{"formula": "brucite (MgH2O2)", "case": "two-dimensional (2D) nanosheet, 2-layer-thick film", "xc": "PBE+D3(BJ)", "hole mass (harmonic mean over directions) [m_e]": 1.048}